DFT results

Q: What does PW6B95-D3(BJ)//ωB97X-D3(BJ) give for the reactant complex of the gas-phase oxidative addition NbCp(CO)3 + Si2H6 → Nb(SiH3)2Cp(CO)3 (singlet) (remark: not checked against measurements)?
A: The enthalpy at 298 K relative to the separated reactants is -93.8 kJ/mol.

Task: estimate the PBE0-D3(BJ)//ωB97X-D3(BJ) result for an intermediate in the gas-phase ligand-exchange reaction TiF₄ + AlI₃ → TiF₃I + AlFI₂ (singlet, with both the old and the new bonds) (remark: not checked against measurements).
Answer: enthalpy at 298 K relative to the separated reactants -61.4 kJ/mol